TiZr₂S₆ (P3̄1m, trigonal) was studied in r2SCAN+rVV10, where its average volume per atom equals 21.7 Å³/atom.

ScTiFe2C (P4/mmm) (on the lattice of ScMnFe2C) was studied in OFR2, where its density of states within about 0.2 eV of the Fermi energy equals 0.820 states/eV per atom and its max. atomic spin moment m_s equals 0.011 μB.